Calculated properties

Task: estimate the DFT (LDA) result for Ta4C2SeS3 [Pm] (remark: doubtful: it includes the strain energy of another functional's geometry).
Answer: energy relative to the composition-weighted average of Ta2CS2 and Ta2CSe2 in their R-3m forms 0.012 meV/atom